Within r²SCAN, the 193Ir Mössbauer spectrum of orthorhombic Ir$_{2}$PdZn$_{8}$ (#65) is found to have a Mössbauer quadrupole splitting of iridium of 1.33 mm/s, an electric field gradient V$_{zz}$ at Ir of 7.47 ×10²¹ V/m² and a η$_{Q}$(Ir) of 0.99.